{"formula": "melt-quenched amorphous InGaZnO₄ (quench rate 3 K/ps)", "case": "Zn atom (bonded to 4 O; 2.94 Å from the defect) at interstitial H (charge -1; as a hydroxyl; nearest metals Ga at 2.4 Å, Zn at 2.5 Å, Zn at 2.9 Å, Zn at 2.9 Å and Ga at 3.1 Å)", "xc": "HSE06 on r2SCAN geometries", "remark": "such values missed their lab check; a learned potential made the glass; metals trap two of the electrons, and in HSE06 such forms are almost never as stable as charge +1", "zinc-67 quadrupolar coupling C_Q [MHz]": 36.6}